Calculated properties

We ran DFT (PBEsol) on the (223) surface of Co in Fm-3m (unreconstructed, vicinal to (111)) (remark: not checked against measurements) and found that its work function is 4.85 eV. Measurements on Co (fcc, Fm-3m) find a work function of 5 eV.